Calculated properties

When an excess Pd atom in non-crystalline Ti38B25N37 (relaxed from the largest voids, mean over sites) is calculated with r2SCAN meta-GGA (remark: a learned potential made the glass), the Bader charge of Pd at rest is -0.23 e, the Bader volume of Pd at its equilibrium site is 16.4 Å3, the m_Pd at the local minimum is 0 μB and the nearest-neighbor distance of Pd in the relaxed structure is 2.09 Å.